At the SevenNet-l3i5 (machine-learned potential) level, hexagonal MnNiAl in P6_3/mmc, No. 194 shows a bulk modulus K of 141 GPa.
According to PBE+D3(BJ), tetragonal Sn3CuO4 in P4mm, No. 99 has a density of states within about 0.4 eV of the Fermi energy of 0.193 states/eV per atom.
According to PET-OMat-S+D3(BJ) (machine-learned potential), 4H-tin disulfide has an atomic volume of 22.7 Å^3/atom.
Measurements on PbTe (Fm-3m) find a smallest direct gap of 0.32 eV (rocksalt, 300 K, direct). According to PBE, rocksalt lead telluride has a computed minimum direct band gap of 0.779 eV.